Computed values

SiMe3(OH) adsorbed on bare NiSi(010), in the setting Pnma, whose b is the shortest axis, molecular adsorption, coverage 0.89 nm⁻² by r²SCAN+rVV10 (remark: the thin slab distorts; the surface is metastable, as it has a lower form) => shortest O_ads–Si_surf bond distance 1.81 Å, largest adsorption-induced change in Si-O bond length 0.086 Å, largest adsorption-induced change in O-H bond length 0.046 Å, largest adsorption-induced change in Si-C bond length -0.019 Å
O adatom on clean β-Si3N4(0001), surface coverage 0.67 /nm² by r²SCAN+rVV10 (remark: the surface is metastable, as it has a lower form; a bond of the surface opens) => shortest O_ads–Si_surf bond distance 1.66 Å
OH adsorbed on Si(111), with one H on each top Si atom, coverage 0.87 per nm², intact by r²SCAN+rVV10 (remark: a bond of the surface opens) => shortest O_ads–Si_surf bond distance 1.66 Å, largest adsorption-induced change in O-H bond length -0.012 Å